Relaxed structures from a DFT study of CH4 adsorbed on diamond(111), with one H on each top C atom

They can include metastable forms and reference structures, such as a clean host or a free molecule. Learned potentials proposed many of the starting structures, and made any amorphous part.

A slab (C97H36), relaxed in r2SCAN+rVV10 with the first 48 atoms held:
133
Lattice="10.0616 0 0 -5.0308 8.7136 0 0 0 24" pbc="T T F"
H 1.258 0.726 5
H 3.773 0.726 5
H 6.288 0.726 5
H 8.804 0.726 5
H 0 2.905 5
H 2.515 2.905 5
H 5.031 2.905 5
H 7.546 2.905 5
H -1.258 5.083 5
H 1.258 5.083 5
H 3.773 5.083 5
H 6.288 5.083 5
H -2.515 7.261 5
H 0 7.261 5
H 2.515 7.261 5
H 5.031 7.261 5
C 1.258 0.726 6.101
C 3.773 0.726 6.101
C 6.288 0.726 6.101
C 8.804 0.726 6.101
C 0 2.905 6.101
C 2.515 2.905 6.101
C 5.031 2.905 6.101
C 7.546 2.905 6.101
C -1.258 5.083 6.101
C 1.258 5.083 6.101
C 3.773 5.083 6.101
C 6.288 5.083 6.101
C -2.515 7.261 6.101
C 0 7.261 6.101
C 2.515 7.261 6.101
C 5.031 7.261 6.101
C 0 0 6.615
C 2.515 0 6.615
C 5.031 0 6.615
C 7.546 0 6.615
C -1.258 2.178 6.615
C 1.258 2.178 6.615
C 3.773 2.178 6.615
C 6.288 2.178 6.615
C -2.515 4.357 6.615
C 0 4.357 6.615
C 2.515 4.357 6.615
C 5.031 4.357 6.615
C -3.773 6.535 6.615
C -1.258 6.535 6.615
C 1.258 6.535 6.615
C 3.773 6.535 6.615
C 0 0 8.155
C 2.515 0 8.155
C 5.031 0 8.155
C 7.546 0 8.155
C -1.258 2.178 8.155
C 1.258 2.178 8.155
C 3.773 2.178 8.155
C 6.288 2.178 8.155
C -2.515 4.357 8.155
C 0 4.357 8.155
C 2.515 4.357 8.155
C 5.031 4.357 8.155
C -3.773 6.535 8.155
C -1.258 6.535 8.155
C 1.258 6.535 8.155
C 3.773 6.535 8.155
C 0 1.452 8.668
C 2.515 1.452 8.668
C 5.031 1.452 8.668
C 7.546 1.452 8.668
C -1.258 3.631 8.668
C 1.258 3.631 8.668
C 3.773 3.631 8.668
C 6.288 3.631 8.668
C -2.515 5.809 8.668
C 0 5.809 8.668
C 2.515 5.809 8.668
C 5.031 5.809 8.668
C -3.773 7.987 8.668
C -1.258 7.987 8.668
C 1.258 7.987 8.668
C 3.773 7.987 8.668
C 0 1.452 10.215
C 2.515 1.452 10.215
C 5.031 1.452 10.215
C 7.546 1.452 10.216
C -1.258 3.631 10.216
C 1.258 3.631 10.215
C 3.773 3.631 10.215
C 6.288 3.631 10.215
C -2.516 5.809 10.215
C 0 5.809 10.215
C 2.515 5.809 10.216
C 5.031 5.809 10.215
C -3.773 7.987 10.215
C -1.258 7.987 10.215
C 1.258 7.987 10.215
C 3.773 7.987 10.215
C 1.258 0.726 10.702
C 3.773 0.726 10.702
C 6.288 0.726 10.702
C 8.804 0.726 10.702
C 0 2.904 10.702
C 2.515 2.904 10.702
C 5.031 2.904 10.702
C 7.546 2.904 10.703
C -1.258 5.083 10.702
C 1.258 5.083 10.702
C 3.773 5.083 10.702
C 6.289 5.083 10.702
C -2.515 7.261 10.702
C 0 7.261 10.702
C 2.515 7.261 10.702
C 5.031 7.261 10.702
H 1.258 0.726 11.805
H 3.773 0.726 11.805
H 6.288 0.726 11.807
H 8.805 0.726 11.807
H 0 2.904 11.807
H 2.515 2.904 11.807
H 5.03 2.904 11.807
H 7.546 2.905 11.807
H -1.258 5.083 11.807
H 1.258 5.083 11.807
H 3.773 5.083 11.807
H 6.289 5.083 11.807
H -2.515 7.261 11.805
H -0.001 7.262 11.807
H 2.515 7.261 11.807
H 5.031 7.262 11.807
H 2.529 1.063 14.155
H -3.39 8.239 14.166
H -1.614 8.239 14.165
C 2.529 0.041 14.527
H 2.53 0.048 15.615

A slab (C97H36), relaxed in r2SCAN+rVV10 with the first 48 atoms held:
133
Lattice="10.0616 0 0 -5.0308 8.7136 0 0 0 24" pbc="T T F"
H 1.258 0.726 5
H 3.773 0.726 5
H 6.288 0.726 5
H 8.804 0.726 5
H 0 2.905 5
H 2.515 2.905 5
H 5.031 2.905 5
H 7.546 2.905 5
H -1.258 5.083 5
H 1.258 5.083 5
H 3.773 5.083 5
H 6.288 5.083 5
H -2.515 7.261 5
H 0 7.261 5
H 2.515 7.261 5
H 5.031 7.261 5
C 1.258 0.726 6.101
C 3.773 0.726 6.101
C 6.288 0.726 6.101
C 8.804 0.726 6.101
C 0 2.905 6.101
C 2.515 2.905 6.101
C 5.031 2.905 6.101
C 7.546 2.905 6.101
C -1.258 5.083 6.101
C 1.258 5.083 6.101
C 3.773 5.083 6.101
C 6.288 5.083 6.101
C -2.515 7.261 6.101
C 0 7.261 6.101
C 2.515 7.261 6.101
C 5.031 7.261 6.101
C 0 0 6.615
C 2.515 0 6.615
C 5.031 0 6.615
C 7.546 0 6.615
C -1.258 2.178 6.615
C 1.258 2.178 6.615
C 3.773 2.178 6.615
C 6.288 2.178 6.615
C -2.515 4.357 6.615
C 0 4.357 6.615
C 2.515 4.357 6.615
C 5.031 4.357 6.615
C -3.773 6.535 6.615
C -1.258 6.535 6.615
C 1.258 6.535 6.615
C 3.773 6.535 6.615
C 0 0 8.155
C 2.515 0 8.155
C 5.031 0 8.155
C 7.546 0 8.155
C -1.258 2.178 8.155
C 1.258 2.178 8.155
C 3.773 2.178 8.155
C 6.288 2.178 8.155
C -2.515 4.357 8.155
C 0 4.357 8.155
C 2.515 4.357 8.155
C 5.031 4.357 8.155
C -3.773 6.535 8.155
C -1.258 6.535 8.155
C 1.258 6.535 8.155
C 3.773 6.535 8.155
C 0 1.452 8.668
C 2.515 1.452 8.668
C 5.031 1.452 8.668
C 7.546 1.452 8.668
C -1.258 3.631 8.668
C 1.258 3.631 8.668
C 3.773 3.631 8.668
C 6.288 3.631 8.668
C -2.516 5.809 8.668
C 0 5.809 8.668
C 2.515 5.809 8.668
C 5.031 5.809 8.668
C -3.773 7.987 8.668
C -1.258 7.987 8.668
C 1.258 7.987 8.668
C 3.773 7.987 8.668
C 0 1.452 10.215
C 2.515 1.452 10.216
C 5.031 1.452 10.216
C 7.546 1.452 10.215
C -1.258 3.631 10.215
C 1.258 3.631 10.215
C 3.773 3.631 10.215
C 6.288 3.631 10.215
C -2.516 5.809 10.216
C 0 5.809 10.215
C 2.515 5.809 10.215
C 5.031 5.809 10.215
C -3.773 7.987 10.215
C -1.258 7.987 10.215
C 1.258 7.987 10.215
C 3.773 7.987 10.215
C 1.257 0.726 10.702
C 3.773 0.726 10.702
C 6.289 0.726 10.702
C 8.804 0.726 10.702
C 0 2.904 10.702
C 2.515 2.904 10.702
C 5.031 2.904 10.702
C 7.546 2.904 10.702
C -1.258 5.083 10.703
C 1.258 5.083 10.702
C 3.773 5.083 10.702
C 6.288 5.083 10.702
C -2.516 7.261 10.702
C 0 7.261 10.702
C 2.515 7.261 10.702
C 5.031 7.261 10.702
H 1.257 0.726 11.806
H 3.773 0.726 11.807
H 6.289 0.726 11.806
H 8.804 0.726 11.805
H 0 2.904 11.807
H 2.515 2.905 11.807
H 5.031 2.905 11.807
H 7.546 2.904 11.807
H -1.258 5.083 11.807
H 1.258 5.083 11.807
H 3.773 5.083 11.806
H 6.288 5.083 11.807
H -2.516 7.261 11.807
H 0.001 7.261 11.807
H 2.515 7.261 11.805
H 5.031 7.261 11.805
H 3.756 7.025 14.138
H 2.838 8.546 14.133
H 4.613 8.58 14.191
C 3.724 8.044 14.519
H 3.689 8.027 15.606

A slab (C97H36), relaxed in r2SCAN+rVV10 with the first 48 atoms held:
133
Lattice="10.0616 0 0 -5.0308 8.7136 0 0 0 24" pbc="T T F"
H 1.258 0.726 5
H 3.773 0.726 5
H 6.288 0.726 5
H 8.804 0.726 5
H 0 2.905 5
H 2.515 2.905 5
H 5.031 2.905 5
H 7.546 2.905 5
H -1.258 5.083 5
H 1.258 5.083 5
H 3.773 5.083 5
H 6.288 5.083 5
H -2.515 7.261 5
H 0 7.261 5
H 2.515 7.261 5
H 5.031 7.261 5
C 1.258 0.726 6.101
C 3.773 0.726 6.101
C 6.288 0.726 6.101
C 8.804 0.726 6.101
C 0 2.905 6.101
C 2.515 2.905 6.101
C 5.031 2.905 6.101
C 7.546 2.905 6.101
C -1.258 5.083 6.101
C 1.258 5.083 6.101
C 3.773 5.083 6.101
C 6.288 5.083 6.101
C -2.515 7.261 6.101
C 0 7.261 6.101
C 2.515 7.261 6.101
C 5.031 7.261 6.101
C 0 0 6.615
C 2.515 0 6.615
C 5.031 0 6.615
C 7.546 0 6.615
C -1.258 2.178 6.615
C 1.258 2.178 6.615
C 3.773 2.178 6.615
C 6.288 2.178 6.615
C -2.515 4.357 6.615
C 0 4.357 6.615
C 2.515 4.357 6.615
C 5.031 4.357 6.615
C -3.773 6.535 6.615
C -1.258 6.535 6.615
C 1.258 6.535 6.615
C 3.773 6.535 6.615
C 0 0 8.155
C 2.515 0 8.155
C 5.031 0 8.155
C 7.546 0 8.155
C -1.258 2.178 8.155
C 1.258 2.178 8.155
C 3.773 2.178 8.155
C 6.288 2.178 8.155
C -2.515 4.357 8.155
C 0 4.357 8.155
C 2.515 4.357 8.155
C 5.031 4.357 8.155
C -3.773 6.535 8.155
C -1.258 6.535 8.155
C 1.258 6.535 8.155
C 3.773 6.535 8.155
C 0 1.452 8.668
C 2.515 1.452 8.668
C 5.031 1.452 8.668
C 7.546 1.452 8.668
C -1.258 3.631 8.668
C 1.258 3.63 8.668
C 3.773 3.631 8.668
C 6.288 3.631 8.668
C -2.515 5.809 8.668
C 0 5.809 8.668
C 2.515 5.809 8.668
C 5.031 5.809 8.668
C -3.773 7.987 8.668
C -1.258 7.987 8.668
C 1.258 7.987 8.668
C 3.773 7.987 8.668
C 0 1.452 10.215
C 2.515 1.452 10.216
C 5.031 1.452 10.216
C 7.546 1.452 10.215
C -1.258 3.631 10.215
C 1.258 3.631 10.215
C 3.773 3.631 10.215
C 6.288 3.631 10.215
C -2.515 5.809 10.215
C 0 5.809 10.214
C 2.515 5.809 10.215
C 5.031 5.809 10.215
C -3.773 7.987 10.216
C -1.258 7.987 10.215
C 1.258 7.987 10.215
C 3.773 7.987 10.215
C 1.258 0.726 10.703
C 3.773 0.726 10.702
C 6.288 0.726 10.702
C 8.804 0.726 10.702
C 0 2.905 10.702
C 2.515 2.905 10.702
C 5.031 2.904 10.702
C 7.546 2.904 10.702
C -1.258 5.083 10.702
C 1.258 5.083 10.701
C 3.773 5.083 10.702
C 6.289 5.083 10.702
C -2.515 7.261 10.702
C 0 7.261 10.702
C 2.515 7.261 10.702
C 5.031 7.261 10.702
H 1.258 0.726 11.807
H 3.773 0.726 11.807
H 6.288 0.725 11.807
H 8.804 0.726 11.807
H 0.001 2.905 11.807
H 2.515 2.905 11.807
H 5.031 2.905 11.807
H 7.546 2.905 11.807
H -1.257 5.083 11.807
H 1.258 5.083 11.805
H 3.773 5.083 11.806
H 6.288 5.083 11.807
H -2.515 7.261 11.807
H 0 7.26 11.806
H 2.515 7.261 11.806
H 5.03 7.261 11.807
H 2.236 5.807 14.142
H 0.471 5.618 14.231
H 1.188 7.242 14.167
C 1.316 6.229 14.544
H 1.369 6.248 15.631
